First-principles data

[r2SCAN] IrTa (Pmma), substitutional In on the Ta site (InTa) (site 1 of 2), 1 out of 12: electronic density of states near the Fermi level (within about 0.4 eV) = 0.693 states/eV per atom
[r2SCAN] Na3LiB4C4 (P-6m2): calculated density = 2.541 g/cc, average nearest-neighbor distance ⟨dNN⟩ = 1.934 angstrom, a-axis lattice constant = 5.585 angstrom, c-axis length = 4.045 angstrom, avg. distance from Na to its 18 NNs = 2.656 angstrom, avg. distance from Li to its 18 NNs = 2.653 angstrom